First-principles data

When the gas-phase reaction [WO2Cl2]2 → 2 WO2Cl2 is calculated with a collision-limit estimate on ωB97M(2)//PBE0-D3(BJ) (remark: not checked against measurements; at the collision or kT/h limit), the upper bound on log10(k∞/s⁻¹) at 200 °C is 13.0.
We ran LAK + Boltzmann transport with a constant relaxation time on lithium palladium hydride (Li2PdH2) in No. 139 (r2SCAN structure) (remark: the same calculation in r2SCAN missed its lab check on Hall coefficients for a constant mean free path; so anisotropic that a polycrystal's value can lie far from the mean) and found that its weak-field ordinary Hall coefficient at 295 K with the magnetic field along the a axis is -5.41 ×10⁻¹⁰ m³/C, its low-field ordinary Hall coefficient R_H at 295 K for B ∥ c is -4.96 ×10⁻¹⁰ m³/C and its orientation-averaged normal Hall coefficient at 295 K (low field, negative for n-type conduction) is -5.26 ×10⁻¹⁰ m³/C.
When Cl on Si's site in FeSi-type RuSi in P213 is calculated with r2SCAN with HSE06 band edges (remark: an unsure finite-size correction; a level near a band edge may be too shallow; spin-orbit coupling matters here, and is left out; this method missed its lab check), the (0/+) defect level above the top of the valence band is 0.67 eV and the donor ionization energy (0/+) is 0.07 eV.
When the reaction Al(CH3CH(CH2)CH3)2* → Al(CH3CH(CH2)CH3)* + CH3CH(CH2)CH3* on Al-terminated RuAl(100) is calculated with RPBE//rev-vdW-DF2, the E_TS − E_IS, with the adsorbed reactant as initial state is 0.57 eV.
When the reaction [C5HF6O2]* + Ru(tmm)(CO)3 → [C5HF6O2]Ru(tmm)(CO)2* + CO (Ru(tmm)(CO)3 = tricarbonyl(trimethylenemethane)ruthenium) at a full inhibitor layer of hexafluoroacetylacetone (enol) (bound by Hhfac + NH2* → C5HO2F6* + NH3; 1.7 per nm²), less one molecule per cell, on amorphous Si3N4 with 4.3 NH2 and 4.3 NH per nm² (1.16 nm² cell) is calculated with ωB97M-V//r2SCAN+rVV10 (remark: not checked against measurements; its edge-sharing tetrahedra may be unusually reactive; one patch of a glass that a learned potential made; the slab has a lower form), the ΔE‡ relative to the separated reactants is 1.03 eV, the transition-state energy relative to the adsorbed state is 1.86 eV, the ΔE_rxn (separated reactants → adsorbed products) is 0.46 eV and the overall reaction energy, separated reactants to separated products is 0.69 eV.
We ran r2SCAN on r2SCAN+rVV10 geometries on a surface O atom (bonded to Si; accepting an H bond from N, accepting 2 H bonds from O; level with the adsorbate-free surface's top heavy atom) beside reacted Zr(NMe2)4 (turned into C8H26N4Zr (with H2 from the slab, on O)) on 4H-SiC(0001), with one OH on each top Si atom (coverage 1.02 per nm²) (remark: an idealized termination; other products may be lower) and found that its Bader atomic charge q(O) in the electronic ground state is -1.52 e and its O Bader charge (core-hole state, incl. hole charge) is -0.88 e.
We ran r2SCAN+rVV10 on rescaled rev-vdW-DF2 geometries on H diffusion into the Pd(111) surface (1.7 H atoms/nm², from its most stable site on the surface to that up to 2.15 Å deep) and found that its overall classical barrier height (ZPE excluded) is 0.42 eV.
When the gas-phase ion-pair formation e⁻ + Al(SiH3)Cl → Al(SiH3)⁺ + Cl⁻ + e⁻ is calculated with PBE0-D3(BJ)//ωB97X-D3(BJ) (remark: not checked against measurements), the thermochemical threshold at 0 K is 7.69 eV.
When a pair of neutral Br and Pd atoms in vacuum (lowest electronic state found, relative to the separate atoms) is calculated with scalar-relativistic Hartree-Fock (remark: not checked against measurements), the pair interaction energy at an interatomic distance of 1.3 Å is 45.39 eV, the pair interaction energy at an interatomic distance of 1.4 Å is 28.90 eV, the pair interaction energy at an interatomic distance of 1.5 Å is 18.18 eV, the pair interaction energy at an interatomic distance of 1.6 Å is 11.16 eV, the pair interaction energy at an interatomic distance of 1.8 Å is 3.408 eV and the pair interaction energy at an interatomic distance of 2 Å is -0.233 eV.
We ran r2SCAN meta-GGA on an O atom (bonded to 3 In and 1 Ga; 3.15 Å from the defect) at interstitial H (charge -1; as a hydroxyl; nearest metals Ga at 2.3 Å, In at 2.7 Å, In at 2.7 Å, Zn at 3.1 Å and In at 3.2 Å) in amorphous InGaZnO_x (In/Ga/Zn molar ratio 3/1/2) (remark: not checked against measurements; a learned potential made the glass; metals trap two of the electrons, and in HSE06 such forms are almost never as stable as charge +1; includes a lasting rearrangement of the glass; without the cell's charged background, about 0.2 eV higher per unit of positive charge; with the core hole its sign may differ) and found that its initial-state contribution to the O 1s binding energy shift from the average over O atoms in the defect-free film is -0.14 eV and its initial-state contribution to the O 1s binding energy shift, referenced to the same atom with no defect present is 0.06 eV.
We ran ωB97X-D3(BJ) on gaseous GaF2(NH2)⁻ (doublet, anion of: amidodifluorogallium) and found that its Hirshfeld charge on Ga is 0.17 e, its charge on each fluorine atom by Hirshfeld partitioning is -0.42 e, its Hirshfeld charge on the NH2 ligand is -0.33 e, its Ga Hirshfeld spin population is 0.73, its Hirshfeld spin on each F is 0.06 and its Hirshfeld ρ_spin(NH2) is 0.15.
We ran r2SCAN-D4//ωB97X-D3(BJ) on the gas-phase EI fragmentation pathway SiH2(NH2)2 + e⁻ → [SiH2(NH2)]⁺ + NH2 + 2e⁻ (remark: not checked against measurements) and found that its thermochemical threshold at 0 K is 11.10 eV.
When gaseous GeH2(OH2) (name: aquadihydridogermanium) is calculated with binary-encounter-Bethe (BEB) theory on Hartree-Fock orbitals with an ωB97M-V threshold (remark: not checked against measurements), the total electron impact ionisation cross-section at 70 eV is 7.22 Å², the total electron impact ionisation cross-section at 100 eV is 6.75 Å², the total electron impact ionisation cross-section at 200 eV is 5.10 Å², the total electron impact ionisation cross-section at 500 eV is 2.90 Å² and the total electron impact ionisation cross-section at 1000 eV is 1.74 Å².
When a Cl atom (bonded to S; one of 2 alike) of intact adsorbed SOCl2 on bare CoSi2(111), ending in a Si-Co-Si trilayer (coverage 0.91 per nm²) is calculated with r2SCAN ΔSCF on r2SCAN+rVV10 geometries (remark: not checked against measurements; at best metastable, as a reacted form is lower), the BE(Cl 2p3/2) + Φ(adsorbate-free surface) − BE(Cl 2p3/2, Cl bonded to S in SOCl2 gas) is -3.31 eV, the Cl 2p3/2 BE shift, initial-state part (adsorbate-free surface WF added, reference: Cl bonded to S in gas-phase SOCl2) is -0.32 eV and the Cl 2p3/2 final-state shift (screening part only) vs. S-bonded Cl in SOCl2(g), after adding the adsorbate-free surface work function is -2.99 eV.
We ran PBEsol on r2SCAN+rVV10 geometries on a shorted capacitor of wurtzite AlN (0001) between Hf(0001) electrodes (8 cation planes thick, hcp Hf strained to fit the film, single domain) (remark: not checked against measurements; an interface reacted) and found that its out-of-plane electric field in the film (negative when opposite to the polarization) is 2.3 MV/cm.
We ran r2SCAN+rVV10 on tetragonal (P42/nmc) ZrO2 with Sc on 12.5% of the cation sites and F on 6.25% of the anion sites (stress-free, one quasi-random Zr28Sc4O60F4 cell) and found that its effective coordination number around Sc is 6.4, its mean bond length around Sc is 2.133 Å, its effective coordination number around Zr is 6.6, its mean bond length around Zr is 2.148 Å, its effective coordination number around O is 3.3 and its mean bond length around O is 2.144 Å.
When the reaction Ru(acac)(CO)2* → Ru(acac)(CO)* + CO* on Ru(0001) (acac: acetylacetonate) is calculated with rev-vdW-DF2 (remark: this method puts whole depositions too far uphill), the energy of reaction with all species adsorbed separately is 0.14 eV.
When NbBr5 on the Si-terminated (10-12) surface of NbSi2 is calculated with rev-vdW-DF2 (remark: some starts fell apart, so it may be short-lived), the d_min(Nb–Si), adsorbate Nb to surface Si is 2.55 Å, the d_min(Nb_ads-Nb_surf) is 3.36 Å, the d_min(Br–Nb), adsorbate Br to surface Nb is 2.65 Å, the d_min(Br–Si), adsorbate Br to surface Si is 2.36 Å and the length of the longest Nb-Br bond within the adsorbed species is 2.88 Å.
We ran B2GP-PLYP-D3(BJ)//ωB97X-D3(BJ) on gaseous HCOCl (name: formyl chloride) (remark: not checked against measurements) and found that its adiabatic electron affinity EA_ad (anion fragments into a weakly bound complex) is 0.68 eV and its vertical photodetachment energy of the anion (loosely associated fragments) is 3.51 eV.
When polar orthorhombic (Pca21) HfO2 with Si on 6.25% of the cation sites ((001) film at +1% biaxial strain, one quasi-random Hf30Si2O64 cell, uniform polarization reversal with the polar and spacer layers swapping roles) is calculated with DFT-LDA (remark: not checked against measurements; the polar phase is strongly distorted), the energy offset of the reversed-polarization state from the starting state, without dopant migration is -1.9 meV per formula unit and the ferroelectric polarization P_s along c, half of the total reversal 2P_s is 40.0 μC cm⁻².
We ran ωB97M-V/SMD//B3LYP-D4 on the 3rd TS for Si-Ge cleavage with HF2⁻(aq) as the etching species and the Si(GeH3)F2-GeH3 cluster standing in for SiGe (3 further explicit waters, etchant at 1 mol/L, associative path; at this point: Si-Ge breaks) and found that its Si(central)–Ge(leaving) Wiberg index is 0.18, its net atomic charge of the silicon centre from intrinsic atomic orbitals is 1.66 e and its IAO atomic charge on the departing Ge atom is -0.29 e.
We ran DFT (PBEsol) on the Ruddlesden-Popper phase Sr3Ti2O7 with 1 Hf substituted for Ti in a cell of 2 formula units (stress-free, space group C2) (remark: not checked against measurements; its symmetry isn't settled) and found that its calculated band gap is 2.00 eV.
When an ordered monolayer of the phosphonic acid C11H26NO3P (R-PO(OH)2 → RPO3H* + ½ H2, R = 11-aminoundecyl) on clean Cu(111) (3.64 molecules per nm², 1 per cell) is calculated with r2SCAN+rVV10 on rev-vdW-DF2 geometries (remark: this kind of calculation missed its lab check; such changes were mostly too negative), the overlayer-induced change in work function ΔW is -2.00 eV.
We ran r2SCAN meta-GGA on cubic aluminum arsenide and found that its phonon band maximum for the 216-site supercell without the non-analytical correction (NAC) is 404 1/cm.